- rhombohedral Cs4PbBr6, point defect In(Pb), site fraction 1/4: PET-OMat-S+D3(BJ) (machine-learned potential) substitutional energy 0.91 eV
- CaFeO2Cl [C2/m]: PBEsol (remark: not the ground state; doubtful: the moment doesn't fit the electron count, so bands are partly filled on this k-mesh) computed energy separation between the highest filled and lowest empty states 0.000 eV
- Ga4Al2P3Sb3 [P3m1], point defect Sn(Ga) (site 4 of 4), site fraction 1/12: LDA (remark: doubtful: it includes the strain energy of another functional's geometry) substitutional energy 0.92 eV
- SrCu2In5 [C2/m], (001)-oriented surface, t_film = 8.1 Å: BEEF-vdW (remark: doubtful: it includes the strain energy of another functional's geometry) E_surf 0.56 J/m^2